- W2VSnS8 (Cm), Mo substituting for W (site 1 of 2), substitution level 1/4: DFT (LDA) near-Fermi-level density of states (DOS, window half-width ≈ 0.4 eV) 0.481 states/eV per atom
- La3ZnO (Imma), neutral Zn vacancy, supercell size: 30 atoms: DFT (r2SCAN) near-Fermi-level density of states (DOS, window half-width ≈ 0.4 eV) 0.752 states/eV per atom
- Y4RhAl (F-43m): DFT (LDA) near-Fermi-level density of states (DOS, window half-width ≈ 0.4 eV) 0.897 states/eV per atom
- CoCrAs2 (Pmn21), (100)-oriented surface, 6.9-Å-thick slab: r²SCAN+rVV10 near-Fermi-level density of states (DOS, window half-width ≈ 0.4 eV) 0.488 states/eV per atom, near-EF spin polarization 15.36 %, largest local magnetic moment (spin contribution) 3.174 μB
- Y2Cu3Zn4Al (P-4m2), Pb substituting for Al, substitution level 1/4: r²SCAN+SOC near-Fermi-level density of states (DOS, window half-width ≈ 0.4 eV) 0.503 states/eV per atom
- L12 Ni3Sn (Pm-3m): rev-vdW-DF2 near-Fermi-level density of states (DOS, window half-width ≈ 0.4 eV) 0.851 states/eV per atom
- Sr2ScRuO6 (R-3), N substituting for O, substitution level 1/18: DFT-PBEsol (remark: not the ground state; doubtful: the moment doesn't fit the electron count, so bands are partly filled on this k-mesh) near-Fermi-level density of states (DOS, window half-width ≈ 0.4 eV) 0.284 states/eV per atom, near-EF spin polarization 1.08 %, total magnetic moment per cell 4.981 μB, largest local magnetic moment (spin contribution) 1.536 μB
- Ca6VS4O4 (I4/mmm): DFT-PBEsol near-Fermi-level density of states (DOS, window half-width ≈ 0.4 eV) 0.204 states/eV per atom, near-EF spin polarization 99.06 %, largest local magnetic moment (spin contribution) 0.841 μB
- Sb2SSeTe (P21/m): rev-vdW-DF2 near-Fermi-level density of states (DOS, window half-width ≈ 0.4 eV) 0.068 states/eV per atom
- Pt2Pd (I4/mmm): optB88-vdW near-Fermi-level density of states (DOS, window half-width ≈ 0.4 eV) 1.545 states/eV per atom
- NbV4B6 (Cmmm), Fe substituting for vanadium (site 2 of 2), substitution level 1/16: hybrid DFT (HSE06) near-Fermi-level density of states (DOS, window half-width ≈ 0.4 eV) 0.258 states/eV per atom, near-EF spin polarization -0.64 %, total magnetic moment per cell 3.528 μB, largest local magnetic moment (spin contribution) 3.034 μB
- YPt3Ni2 (P6/mmm), neutral H at an interstitial site, supercell size: 36 atoms: DFT-PBEsol near-Fermi-level density of states (DOS, window half-width ≈ 0.4 eV) 0.847 states/eV per atom